Re1 S2 Se2 Ta1 (No. 187) | PBEsol (remark: doubtful: it includes the strain energy of another functional's geometry) | formation energy: -0.59 eV atom⁻¹
Hf1 Mo2 N3 (No. 71) | r²SCAN+rVV10 (remark: doubtful: it includes the strain energy of another functional's geometry) | formation energy: -0.92 eV atom⁻¹
Co2 Pd2 Ru1 Si5 (No. 99) | PET-OMat-S (machine-learned potential) | formation energy: -0.35 eV atom⁻¹
Co1 Fe1 Mn2 (No. 123) | SevenNet-l3i5 (machine-learned potential) (remark: doubtful: it relaxed to a cell whose proportions differ from the given one's by over 8%) | formation energy: 0.05 eV atom⁻¹
Be1 S2 Zn1 (No. 156) | r²SCAN+D3(BJ) | formation energy: -1.11 eV atom⁻¹
Ag1 B2 Li1 Si2 (No. 164) | PBEsol (remark: doubtful: it includes the strain energy of another functional's geometry) | formation energy: 0.15 eV atom⁻¹
NiAg (P-6m2) | PBE | formation energy: 0.28 eV atom⁻¹
B4 Mo1 Ta1 (No. 47) | PBE (remark: doubtful: it includes the strain energy of another functional's geometry) | formation energy: -0.49 eV atom⁻¹
Al3 As8 B5 (No. 25) | rev-vdW-DF2 | formation energy: 0.43 eV atom⁻¹
Ti3B2Si (P63/mmc) | PET-OMAD-S (machine-learned potential) | formation energy: -0.46 eV atom⁻¹
O6 Pb1 Sn1 Sr1 Zr1 (No. 123) | SevenNet-0 (machine-learned potential) | formation energy: -2.32 eV atom⁻¹
CdHg4Te5 (R3m) | PBEsol | formation energy: -0.19 eV atom⁻¹
Bi2 S6 Ti1 (No. 43) | LDA (remark: doubtful: it relaxed to a cell whose proportions differ from the given one's by over 8%) | formation energy: -0.46 eV atom⁻¹
Au2 Bi4 La1 Y1 (No. 99) | PBEsol | formation energy: -0.63 eV atom⁻¹
O4 Sn1 Zn3 (No. 12) | PBEsol (remark: doubtful: it includes the strain energy of another functional's geometry) | formation energy: -1.25 eV atom⁻¹
Sn2ZrS6 (P-3m1) | PBE+D3(BJ) | formation energy: -0.91 eV atom⁻¹
Cr1 Ge3 Y1 (No. 194) | PBEsol | formation energy: -0.41 eV atom⁻¹
Cu1 Mg1 O2 (No. 166) | PBE | formation energy: -1.49 eV atom⁻¹
Li1 N2 Ta1 (No. 166) | PBE | formation energy: -0.89 eV atom⁻¹
alpha-quartz silicon(IV) oxide | r²SCAN+D3(BJ) (remark: doubtful: it includes the strain energy of another functional's geometry) | formation energy: -2.95 eV atom⁻¹ [measured: formation enthalpy = -911 kJ/mol (α-quartz, 298 K)]
YScAl2N4 (Cm) | PBE | formation energy: -1.31 eV atom⁻¹
Mo2 Nb1 O8 Ti1 (No. 12) | PBEsol (remark: not the ground state; doubtful: it includes the strain energy of another functional's geometry) | formation energy: -2.39 eV atom⁻¹
Al1 Mg2 O6 Ta1 (No. 123) | revTPSS | formation energy: -2.51 eV atom⁻¹
Fe6 Ga6 Tm1 (No. 71) | PBE | formation energy: -0.32 eV atom⁻¹
C2 Mo1 Si1 (No. 156) | PBEsol | formation energy: 0.24 eV atom⁻¹
Au2CuSn3 (R-3c) | PBE | formation energy: -0.06 eV atom⁻¹
MoSi2-type Hf2Cu (I4/mmm) | r2SCAN | formation energy: -0.15 eV atom⁻¹
Al1 Si2 Ti3 (No. 194) | PET-MAD-S 1.6 (machine-learned potential) | formation energy: -0.31 eV atom⁻¹
LiSr3TaO6 (R-3c) | SevenNet-l3i5 (machine-learned potential) | formation energy: -2.83 eV atom⁻¹
InAl3O6 (Pm) | PBEsol (remark: doubtful: it includes the strain energy of another functional's geometry) | formation energy: -2.49 eV atom⁻¹
ordered Mg0.5Zn0.5S0.5Se0.5 (No. 160) | PET-OMAD-S (machine-learned potential) | formation energy: -0.90 eV atom⁻¹
NiO2 (Fd-3m) | PBE+D3(BJ) | formation energy: -0.68 eV atom⁻¹